r²SCAN predicts that Sc2 Si2 Zn1 (#127) has a D(E) averaged from about 0.2 eV below to about 0.2 eV above E_F of 0.258 states/eV per atom.
LDA+U gives Bi1 Na1 S2 (#166) a volume of 23 Å3/atom.
r²SCAN predicts that antifluorite Rb2Te has a volume of 52 Å3/atom.
PBEsol+D3 gives In2 S1 Se2 (#44) an E_f of -0.6 eV/atom.